Simulation summary

At the GGA-PBE level, the (100) surface of LaCuOS (P4/nmm) (8.0 Å film) shows an E_vac − E_CBM of 2.31 eV. At the r²SCAN level, the (11-20) surface plane of GaAlNAs (P3m1) (7.2 Å film) shows an E_vac − E_CBM of 4.36 eV. According to PBE+D3(BJ), an isolated sheet of CdI2-type hafnium(IV) selenide (2 layers) has an E_vac − E_CBM of 5.02 eV. At the HSE03 level, the (11-20) surface plane of wurtzite beryllium selenide (11.0 Å film) shows an E_vac − E_CBM of 2.71 eV.